Calculated properties

HSE06-D3(BJ)//r2SCAN+rVV10 with a ωB97M-V cluster correction predicts that the reaction O-InMe2* + H2Se → O-InMe(SeH)* + CH4 (co-reactant's ligand exchange; following O-H* + InMe3 → O-InMe2* + CH4; the grafted In is bonded to one O and one OH of the surface) on α-cristobalite SiO2(101) with a single-silanol density of 4.9 nm⁻² (cell area 1.63 nm²) (remark: not checked against measurements) has an adsorption energy before reaction (negative if bound) of -0.43 eV, a reaction energy (from the separated reactants to the separated products) of -1.44 eV, a reaction energy (from the separated reactants to the adsorbed products, before desorption) of -1.57 eV and a desorption energy of the gaseous product of 0.13 eV.